According to LAK on r2SCAN geometries, an O atom (bonded to 1 In, 2 Ga and 1 Zn; 2.48 Å from the defect) at an O vacancy holding one H (charge +1; as H on metal; the missing O was bonded to 1 Ga and 3 Zn; nearest metals Zn at 1.7 Å, Zn at 1.9 Å, Zn at 2.1 Å, Ga at 2.7 Å and In at 3.5 Å) in amorphous 1:2:1 indium-gallium-zinc oxide (remark: such values missed their lab check; a learned potential made the glass; the sign means little, as η is near 1) has a C_Q(¹⁷O) of -2.33 MHz.

According to r²SCAN, an O atom (bonded to 2 In and 2 Zn; 3.35 Å from the defect) at interstitial H (charge -1; as a hydroxyl; nearest metals In at 2.6 Å, Zn at 2.6 Å, In at 2.6 Å, Zn at 2.7 Å and In at 2.9 Å) in amorphous In-Zn oxide (In:Zn = 1:1) (remark: such values missed their lab check; a learned potential made the glass; it may ionize in a larger cell; metals trap two of the electrons, and in HSE06 such forms are almost never as stable as charge +1; the sign means little, as η is near 1) has a C_Q(¹⁷O) of -1.24 MHz and an EFG tensor asymmetry of 0.93.

At the LAK on r2SCAN geometries level, an O atom (bonded to 3 Ga; 2.91 Å from the defect) at an O vacancy holding two H (charge 0; as two H on metals; the missing O was bonded to 3 Ga; nearest metals Ga at 2.0 Å, Ga at 2.0 Å, Ga at 2.5 Å, Ga at 3.2 Å and Ga at 3.6 Å) in amorphous indium gallium oxide with an atomic In:Ga ratio of 1:5 (remark: such values missed their lab check; a learned potential made the glass) shows a C_Q(¹⁷O) of 4.47 MHz.

According to r2SCAN with semicore states, an O atom (bonded to 2 In and 1 Zn at 1.88 to 2.15 Å) in amorphous 2:1:2 indium-gallium-zinc oxide (defect-free, quenched sample 1) (remark: such values missed their lab check; a learned potential made the glass) has a C_Q(¹⁷O) of 5.72 MHz.

At the HSE06 on r2SCAN geometries level, an O atom (bonded to 1 In, 1 Ga and 2 Zn; 3.64 Å from the defect) at an O vacancy (charge +2; the missing O was bonded to 2 Ga and 1 Zn; nearest metals Zn at 1.6 Å, Ga at 2.4 Å, Ga at 2.7 Å, Zn at 3.5 Å and Ga at 3.5 Å) in amorphous 2:3:1 indium-gallium-zinc oxide (remark: such values missed their lab check; a learned potential made the glass) shows a C_Q(¹⁷O) of -3.37 MHz.

At the HSE06 on r2SCAN geometries level, an O atom (bonded to 1 In, 1 Ga and 1 Zn; 3.69 Å from the defect) at interstitial H (charge -1; as a hydroxyl; nearest metals Ga at 2.5 Å, Ga at 2.6 Å, Zn at 2.6 Å, In at 2.7 Å and Ga at 2.8 Å) in a-InGaZnO4 (cooling rate 270 K/ps) (remark: such values missed their lab check; a learned potential made the glass; it may ionize in a larger cell; metals trap two of the electrons, and in HSE06 such forms are almost never as stable as charge +1; includes a lasting rearrangement of the glass) shows a C_Q(¹⁷O) of -4.42 MHz.

At the LAK on r2SCAN geometries level, an O atom (bonded to 2 In and 1 Ga; 3.08 Å from the defect) at an O vacancy holding two H (charge +2; as one H on metal and a hydroxyl; the missing O was bonded to 2 In, 1 Ga and 1 Zn; nearest metals Ga at 1.9 Å, Zn at 2.4 Å, In at 2.7 Å, In at 3.0 Å and In at 3.7 Å) in amorphous 3:2:1 indium-gallium-zinc oxide (remark: such values missed their lab check; a learned potential made the glass) shows a C_Q(¹⁷O) of 5.05 MHz.

At the LAK on r2SCAN geometries level, an O atom (bonded to 3 In; 2.70 Å from the defect) at interstitial H (charge +1; as a hydroxyl; nearest metals In at 2.6 Å, In at 2.6 Å, In at 2.9 Å, In at 3.0 Å and In at 3.2 Å) in a-In2O3 (remark: such values missed their lab check; a learned potential made the glass) shows a C_Q(¹⁷O) of 4.03 MHz.